{"formula": "ordered Sn0.6Si0.2Ge0.2", "sg": "Pm", "xc": "r2SCAN", "energy of mixing from Sn3Ge2 and Sn3Si2 in the Cm structure [meV/atom]": 2.303}